Simulation summary

monoclinic ordered Sr0.5Ca1.5RuGa (Cm) by SOGGA11 (remark: doubtful: it includes the strain energy of another functional's geometry) -> energy of mixing from Sr2RuGa and Ca2RuGa in the R3m structure 0.201 meV/atom
triclinic SrZn3Ga9 (P-1), neutral strontium interstitial (Sr(i)), 26-atom simulation cell by GGA-PBEsol (remark: doubtful: a label or description may not fit the structure that was computed) -> density of states within about 0.4 eV of the Fermi level 0.336 states/eV per atom
Pt3Li (R-3m) by vdW-DF3-opt1 -> theoretical band gap 0.00 eV
trigonal Ta10Ge7 (P-31m), germanium-site tin (Sn(Ge)) (6-fold site), on 1 of 14 sublattice sites by HSE06 hybrid DFT -> substitution energy 2.53 eV